DFT results

Compound & System & Functional & Internuclear distance of the molybdenum-oxygen bond [Å] & Length of the shortest molybdenum–molybdenum bond [Å] & Longest Mo–Mo bond [Å] & Mo–N bond length to the adsorbate [Å] \\
\hline
Mo(110) slab with a p(2×1) array of O adatoms in threefold-coordinated hollows (½ monolayer) & surface Mo atom (bonded to O and 10 Mo, and to N of the adsorbate; 1.0 Å below the adsorbate-free surface's top heavy atom) beside intact adsorbed SiMe2(NMe2)2, θ = 0.89 nm⁻² & r2SCAN+rVV10 & 2.13 & 2.55 & 3.29 & 2.35 \\